Crystal  Space group  System  Functional  Remark  Result  experiment
zinc-blende BAs  -  [110], [001] shear strain component = +5.4%  PET-OMat-S+D3(BJ) (machine-learned potential)  -  energy relative to the unstrained cell 17.49 meV/atom; shear stress 7.649 GPa  -
ScIrAg6  Fm-3m  -  DFT-PBEsol  -  resistivity at 300 K 46.8 μΩ cm  -
GaBP2  P3m1  -  DFT-r2SCAN  -  lattice constant a 3.507 Å; lattice constant c 5.920 Å; density 3.753 g/cm³; mean distance to the nearest neighbour 2.082 Å; shortest distance from P to its first shell of neighbours 1.980 Å; longest distance from P to its first shell of neighbours 2.338 Å  -
PbGeS2  Amm2  -  rVV10  -  formation energy -0.51 eV/atom  -
Mg2Zn4S2Te3Se  C2  -  DFT-HSE06  -  computed band gap 2.19 eV  -
Rb4H4TeS3  Cm  -  DFT-PBEsol  -  static dielectric constant 8.6  -
ordered BaGa0.5Al0.5  R3m  biaxial ε_∥ = +1.5%, (0001) plane  DFT-PBEsol  doubtful  mean Fermi velocity 2.336 10⁵ m/s  -
wurtzite AlN  P63mc  +1.5% shear strain between [1-100] and [11-20]  DFT-r2SCAN  -  mean distance to the nearest neighbour 1.884 Å; shortest distance from Al to its first shell of neighbours 1.884 Å; longest distance from Al to its first shell of neighbours 1.899 Å  -
Zr2RuZn  P4/mmm  keeping the Ti2RuZn lattice  vdW-DF3-opt1  -  density of states within about 0.2 eV of the Fermi level 0.459 states/eV per atom; mean Fermi velocity 3.944 10⁵ m/s  -
CuTeF6  Fm-3m  -  r2SCAN-L  -  formation energy -1.85 eV/atom  -
Ta2Rh2In  I4/mmm  -  DFT-HSE06  -  density of states within about 0.4 eV of the Fermi level 0.418 states/eV per atom  -
MnPt  P4/mmm  -  DFT-HSE06  -  density of states within about 0.4 eV of the Fermi level 0.245 states/eV per atom; largest spin moment on one atom 4.410 μB  ordered moment = 4.3 μB (tetragonal, for Mn, 290 K)
Ti3CuN2  P63/mmc  -  HISS  -  volume 11.3 Å³/atom  -
Ti2TaW5  C2/m  -  DFT-HSE06  -  density of states within about 0.2 eV of the Fermi level 0.782 states/eV per atom  -
Ba3Mg4O7  Immm  -  DFT-r2SCAN  -  formation energy -2.39 eV/atom  -
Th4Si3GeSe4  C2/m  -  MACE-MPA-0 (machine-learned potential)  doubtful: the cell and its end members may not have kept one structure  energy of mixing from ThSiSe and ThGeSe in the I4/mmm structure -1.304 meV/atom  -